First-principles data

monoclinic HfO2 (space group P21/c), Sc on Hf's site next to Si on Hf's site, charge -1, C1 symmetry, local vibrational mode: the 2nd highest of 2, mainly a stretch of O-Si by HSE06 at r²SCAN's lattice (remark: its lab check passed, but had no case like this; may lie within the host's longitudinal optical band) → harmonic vibrational wavenumber 862 cm-1
otherwise H-covered Si(001)-2×1, band of the Ge-Si stretch of SiH2 bonded to Cl and Ge (one mode per cell) at the reacting site after the step SiH2Cl2(g) → SiH2Cl* + Cl* (at neighbouring atoms of two dimers in one row (bare Ge and bare Ge)), 2.4 nm² cell by r²SCAN+rVV10 (remark: the product may have lower forms) → ω_harm 342 cm-1, ν̃_harm with H replaced by ²H 332 cm-1
β-Si3N4, complex formed by substitutional P on the Si site and substitutional C on the Si site, charge -1, C1 symmetry, local vibrational mode: the 3rd highest of 5, in a phonon gap by RPBE at r²SCAN's lattice (remark: its lab check passed, but had no case like this) → harmonic vibrational wavenumber 818 cm-1
α-cristobalite SiO2(101) with a single-silanol density of 4.9 nm⁻², band of the bend of OH bonded to Ru and Si (one mode per cell) at the reacting site after the step O-H* + Ru(EtCp)(dmpd) → O-Ru(EtCp)* + Hdmpd (dmpd = 2,4-dimethylpentadienyl), cell area 1.6 nm² by rev-vdW-DF2 (remark: such values missed their lab check in r2SCAN+rVV10; the product may have lower forms) → ω_harm 949 cm-1
OH-terminated α-Al2O3(1-102) with 4.1 terminal OH nm⁻² and 4.1 bridging OH nm⁻², band of the bend of OH bonded to three Al (the lower in wavenumber of 2 such; 5 modes per cell), cell area 1.2 nm² by r²SCAN+rVV10 (remark: such values missed their lab check in r2SCAN+rVV10) → mean harmonic wavenumber weighted by IR intensity 1109 cm-1, ν̃_harm with H replaced by ²H 804 cm-1
4H-SiC, complex formed by N at an interstitial site and H at an interstitial site, 4H polytype, charge 0, Cs symmetry, local vibrational mode: the highest of 8, mainly a stretch of C-H by HSE06 at r²SCAN's lattice → harmonic vibrational wavenumber 2973 cm-1
Ge(100)-(2×1) with 0.5 ML OH and 0.5 ML H (one of each on every dimer, OH all on one side of the row), gain peak (mostly the bend of OH bonded to Ge) in the infrared difference spectrum (after less before, reacting groups only, field normal to the surface, 20 cm-1 line width) of the step O-H* + Hf(NEtMe)4 → O-Hf(NEtMe)3* + HNEtMe, cell area 1.3 nm² by r²SCAN+rVV10 (remark: the product may have lower forms) → ω_harm 1086 cm-1